Computed values

We ran GFN1-xTB (tight binding) on ordered Ge₀.₇₅Si₀.₂₅ (P4̄m2) (+2% uniaxial strain along [001], other dimensions held) and found that its E_strain is 3.115 meV per atom and its uniaxial normal stress (compression negative) is 2.082 GPa.

When ZnMg₂O₃ (Immm) (-0.8% biaxial strain in the (010) plane) is calculated with DFT-PBEsol, the E_strain is 1.322 meV per atom and the average in-plane normal stress (+ tensile, − compressive) is -2.579 GPa.